α-cristobalite SiO2(101) at a hydroxyl coverage of 4.9 nm⁻² (one OH per silanol Si), reaction O-SiHMe2* + H2O → O-SiMe2(OH)* + H2 (co-reactant's ligand exchange; following O-H* + SiH2Me2 → O-SiHMe2* + H2; the grafted Si is bonded to one O of the surface), simulation cell of area 1.63 nm² / r²SCAN+rVV10 (remark: not checked against measurements) / reactant adsorption energy (negative if bound) -0.71 eV / energy of reaction ΔEr (reactants and products both separated) -1.46 eV / E(adsorbed products before desorption) − E(separated reactants) -1.52 eV / energy required to desorb the gaseous product 0.07 eV
Ge(110) surface with each topmost Ge atom bonded to one H atom, etch step (*Ge)(*GeH)2Ge• + COF2(g) → (*Ge)(*GeH)2GeF + COF(g) (the dangling bond taking F from COF2), in-plane cell area of 1.36 nm² / RPBE//r²SCAN+rVV10 (remark: not checked against measurements) / reactant adsorption energy (negative if bound) 0.07 eV / energy of reaction for infinitely separated reactants and products 0.46 eV / ΔE_rxn from isolated reactants to adsorbed products (before desorption) 0.50 eV / E_des of the gaseous product -0.04 eV